Computed values

At the PBEsol ΔSCF on r2SCAN+rVV10 geometries level, an F atom (bonded to 2 Hf of the surface) of reacted XeF2 (split into Xe (with no bond to the surface) and 2 × F (on Hf)) on amorphous HfO2 with a surface fluorine density of 6.7 nm⁻² (adsorbed at a surface density of 0.84 × 10¹⁴ per cm²) (remark: its lab check passed, but had no case like this; one small patch, and a learned potential made the glass; the surface is metastable, as it has a lower form; other products may be lower) shows a F 1s BE (vs. E_vac of the adsorbate-free surface, one-point calibration to experiment) of 691.48 eV.